Computed values

OH-terminated amorphous SiO2 (4.1 OH nm⁻²), reaction O-H* + SiMe2(NMe2)2 → O-SiMe2(NMe2)* + HNMe2 (SiMe2(NMe2)2 = bis(dimethylamino)dimethylsilane), 1.45 nm² surface unit cell, gas-phase pressure of 10 Pa by transition-state theory on HSE06-D3(BJ)//r2SCAN+rVV10 (remark: r2SCAN+rVV10 missed its lab check on sticking probabilities; one patch of a glass that a learned potential made; the slab has a lower form) => log10(r_net / s⁻¹) per site at 150 °C, competing reactions neglected 1.4, log10(r_net / s⁻¹) per site at 250 °C, competing reactions neglected 0.2, log10(r_net / s⁻¹) per site at 350 °C, competing reactions neglected -0.6, log10(r_net / s⁻¹) per site at 450 °C, competing reactions neglected -1.1
OH-terminated amorphous Al2O3 (7.2 OH nm⁻²), reaction ethanedithiol → C2H5S2* + H* (by S-H scission; ethanedithiol = 1,2-ethanedithiol), 1.11 nm² surface unit cell, gas-phase pressure of 10 Pa by transition-state theory on ωB97M-V//r2SCAN+rVV10 (remark: r2SCAN+rVV10 missed its lab check on sticking probabilities; one patch of a glass that a learned potential made; the product can fall back, so it assumes a further step that takes 1 s; the slab has a lower form; with estimated vibrations) => log10(r_net / s⁻¹) per site at 150 °C, competing reactions neglected -6.7, log10(r_net / s⁻¹) per site at 250 °C, competing reactions neglected -8.4, log10(r_net / s⁻¹) per site at 350 °C, competing reactions neglected -9.5, log10(r_net / s⁻¹) per site at 450 °C, competing reactions neglected -10.4